- Pt5NiGeSi2 in No. 119: DFT (PBEsol) bulk modulus 209 GPa